- TiRuSi (space group Ima2), neutral Ti vacancy: r2SCAN with the RPA's correction formation energy of a neutral Ti vacancy including the random phase approximation correction 3.32 eV